| formula | functional | remark | result |
|---|---|---|---|
| Hf31.8Si4.8O43.7N19.7 glass | r2SCAN+rVV10 | a learned potential made the glass; this method failed its lab check; its conductivities tend to be low | Allen-Feldman thermal conductivity at 600 K 0.942 W m⁻¹ K⁻¹ |
| amorphous Si63Al37 oxynitride with 37% N | r2SCAN+rVV10 | a learned potential made the glass; this method failed its lab check; its conductivities tend to be low | Allen-Feldman thermal conductivity at 600 K 1.53 W m⁻¹ K⁻¹ |
| germanium-tellurium-sulfur glass (15 at.% Ge, 50 at.% Te and 35 at.% S) | r2SCAN+rVV10 | a learned potential made the glass; the alloy has partly unmixed; this method failed its lab check; its conductivities tend to be low | Allen-Feldman thermal conductivity at 100 K 0.129 W m⁻¹ K⁻¹; Allen-Feldman thermal conductivity at 150 K 0.136 W m⁻¹ K⁻¹; Allen-Feldman thermal conductivity at 200 K 0.140 W m⁻¹ K⁻¹; Allen-Feldman thermal conductivity at 250 K 0.142 W m⁻¹ K⁻¹; Allen-Feldman thermal conductivity at 400 K 0.144 W m⁻¹ K⁻¹; Allen-Feldman thermal conductivity at 500 K 0.145 W m⁻¹ K⁻¹ |
| (Al0.65La0.35)2O3 glass | r2SCAN+rVV10 | a learned potential made the glass; this method failed its lab check; its conductivities tend to be low | Allen-Feldman thermal conductivity at 600 K 1.09 W m⁻¹ K⁻¹ |
| IGTO glass (In:Ga:Sn = 38:35:27) | r2SCAN+rVV10 | a learned potential made the glass; this method failed its lab check; its conductivities tend to be low | Allen-Feldman thermal conductivity at 100 K 0.448 W m⁻¹ K⁻¹; Allen-Feldman thermal conductivity at 150 K 0.593 W m⁻¹ K⁻¹; Allen-Feldman thermal conductivity at 200 K 0.692 W m⁻¹ K⁻¹; Allen-Feldman thermal conductivity at 250 K 0.761 W m⁻¹ K⁻¹; Allen-Feldman thermal conductivity at 400 K 0.869 W m⁻¹ K⁻¹; Allen-Feldman thermal conductivity at 500 K 0.901 W m⁻¹ K⁻¹ |
| Bi-Pb-O glass (cation ratio Bi:Pb = 58:42) | r2SCAN+rVV10 | a learned potential made the glass; this method failed its lab check; its conductivities tend to be low | Allen-Feldman thermal conductivity at 100 K 0.213 W m⁻¹ K⁻¹; Allen-Feldman thermal conductivity at 150 K 0.275 W m⁻¹ K⁻¹; Allen-Feldman thermal conductivity at 200 K 0.319 W m⁻¹ K⁻¹; Allen-Feldman thermal conductivity at 250 K 0.348 W m⁻¹ K⁻¹; Allen-Feldman thermal conductivity at 400 K 0.392 W m⁻¹ K⁻¹; Allen-Feldman thermal conductivity at 500 K 0.405 W m⁻¹ K⁻¹ |
| germanium-arsenic-tellurium-sulfur glass (7 at.% Ge, 7 at.% As, 43 at.% Te and 43 at.% S) | r2SCAN+rVV10 | a learned potential made the glass; this method failed its lab check; its conductivities tend to be low | Allen-Feldman thermal conductivity at 100 K 0.128 W m⁻¹ K⁻¹; Allen-Feldman thermal conductivity at 150 K 0.135 W m⁻¹ K⁻¹; Allen-Feldman thermal conductivity at 200 K 0.137 W m⁻¹ K⁻¹; Allen-Feldman thermal conductivity at 250 K 0.139 W m⁻¹ K⁻¹; Allen-Feldman thermal conductivity at 400 K 0.141 W m⁻¹ K⁻¹; Allen-Feldman thermal conductivity at 500 K 0.141 W m⁻¹ K⁻¹ |
| Hf-Zr-Ba-O glass (cation ratio Hf:Zr:Ba = 40:40:20) | r2SCAN+rVV10 | a learned potential made the glass; this method failed its lab check; its conductivities tend to be low | Allen-Feldman thermal conductivity at 100 K 0.362 W m⁻¹ K⁻¹; Allen-Feldman thermal conductivity at 150 K 0.494 W m⁻¹ K⁻¹; Allen-Feldman thermal conductivity at 200 K 0.592 W m⁻¹ K⁻¹; Allen-Feldman thermal conductivity at 250 K 0.662 W m⁻¹ K⁻¹; Allen-Feldman thermal conductivity at 400 K 0.771 W m⁻¹ K⁻¹; Allen-Feldman thermal conductivity at 500 K 0.804 W m⁻¹ K⁻¹ |
| arsenic-antimony-sulfur glass (19 at.% As, 50 at.% Sb and 31 at.% S) | r2SCAN+rVV10 | a learned potential made the glass; this method failed its lab check; its conductivities tend to be low | Allen-Feldman thermal conductivity at 100 K 0.154 W m⁻¹ K⁻¹; Allen-Feldman thermal conductivity at 150 K 0.165 W m⁻¹ K⁻¹; Allen-Feldman thermal conductivity at 200 K 0.170 W m⁻¹ K⁻¹; Allen-Feldman thermal conductivity at 250 K 0.172 W m⁻¹ K⁻¹; Allen-Feldman thermal conductivity at 400 K 0.175 W m⁻¹ K⁻¹; Allen-Feldman thermal conductivity at 500 K 0.176 W m⁻¹ K⁻¹ |
| amorphous Hf85Y15 oxide | r2SCAN+rVV10 | a learned potential made the glass; this method failed its lab check; its conductivities tend to be low | Allen-Feldman thermal conductivity at 600 K 0.996 W m⁻¹ K⁻¹ |
| germanium-selenium glass (32 at.% Ge and 68 at.% Se) | r2SCAN+rVV10 | a learned potential made the glass; this method failed its lab check; its conductivities tend to be low | Allen-Feldman thermal conductivity at 600 K 0.154 W m⁻¹ K⁻¹ |
| Hf24.6La13.9O44.3N17.2 glass | r2SCAN+rVV10 | a learned potential made the glass; this method failed its lab check; its conductivities tend to be low | Allen-Feldman thermal conductivity at 100 K 0.404 W m⁻¹ K⁻¹; Allen-Feldman thermal conductivity at 150 K 0.533 W m⁻¹ K⁻¹; Allen-Feldman thermal conductivity at 200 K 0.627 W m⁻¹ K⁻¹; Allen-Feldman thermal conductivity at 250 K 0.694 W m⁻¹ K⁻¹; Allen-Feldman thermal conductivity at 400 K 0.798 W m⁻¹ K⁻¹; Allen-Feldman thermal conductivity at 500 K 0.830 W m⁻¹ K⁻¹ |